* Mo$_{2}$Re$_{2}$S$_{5}$TeSe$_{2}$ (space group Pm): PET-MAD-S 1.6 (machine-learned potential) (remark: doubtful: it includes the strain energy of another functional's geometry) ΔH$_{mix}$ relative to Mo$_{2}$Re$_{2}$S$_{5}$Te$_{3}$ (Pm) and Mo$_{2}$Re$_{2}$S$_{5}$Se$_{3}$ (Pm) 10.06 meV per atom